Simulation summary

We ran HSE06 on antifluorite Mg2C(1 1 0) surface (t_film = 7.7 Å) and found that its ionization potential is 4.21 eV.
When the (110) surface of Ba2Nb2O7 (C2/m) (18.6 Å film) is calculated with r2SCAN+rVV10, the ionization potential is 6.34 eV.
We ran PBEsol+U+SOC on Be2 Ge1 O7 Pr2(1 0 0) surface (P-421m) (t_film = 3.8 Å) (remark: not the ground state) and found that its ionization potential is 5.64 eV.
When a (100) slab of Cl1 Hg1 Tl1 (thickness t ≈ 9 Å (ordered-cell indices), I substitution at the outermost Cl sites) is calculated with HISS, the ionization potential is 5.32 eV.